Computed values

Experiment gives NiFe2O4 (trevorite, Fd-3m) a formation enthalpy of -1070.5 kJ/mol, or -1.585 eV/atom (298 K). Calculations on NiFe₂O₄ in Pmma, orthorhombic with r²SCAN+U yield an E_form of -1.52 eV atom⁻¹.

With r2SCAN meta-GGA, we obtain for BaTa3Zn5 in P-3m1 an E_form of -0.13 eV atom⁻¹.

Calculations on Rh4SnV3O16 in Pmm2 with r2SCAN meta-GGA yield an E_form of -1.70 eV atom⁻¹.

Calculations on Cr₄Pd in I4/m, tetragonal with r²SCAN+rVV10 yield an E_form of 0.06 eV atom⁻¹.